formula; symmetry; case; method; remark; result
Ca₂Au₂AsSb; P3m1; neutral missing Sb atom (v_Sb), 24-atom supercell, referenced to the pure elements; PET-MAD-S 1.6 (machine-learned potential); doubtful; E_f 1.3 eV
Cr2AlB2; Cmmm; V substituting for Cr, 25% V; rev-vdW-DF2; -; density of states within about 0.4 eV of the Fermi energy 0.704 states/eV per atom
InAl4As3Sb2; C2; (100) surface, 4.7 Å film; GGA-PBEsol; -; surface formation energy 1.1 J m-2
CuPtF₆; R3̄; -; r²SCAN; -; "density of states within about 0.2 eV of the Fermi energy 0.647 states/eV per atom; electron spin polarization in an energy window around E_F -100 %; max. atomic spin moment m_s 0.793 μ_B"
NbVMoAl; Ama2; -; r²SCAN; -; volume per atom 15 Å³ per atom
CaMnOS(100) surface; Cmc2₁; film thickness 3.7 Å; r²SCAN; "not the ground state; doubtful: the cells may differ in a second way, such as a distortion that only some of them made, so their differences needn't come from the stated change"; ionization energy 3.9 eV
CsTlO₂(112̄0) surface; R3̄m; film thickness 5.3 Å; MACE-MPA-0+D3(BJ) (machine-learned potential); -; surface formation energy 0.4 J m-2
Hf₃GeN₂; P6₃/mmc; -; GGA-PBEsol; -; density of states within about 0.4 eV of the Fermi energy 0.304 states/eV per atom